Simulation summary

Calculations on lead chloride iodide in No. 62 with DFT-r2SCAN yield a formation energy from the elements of -1.1 eV/atom.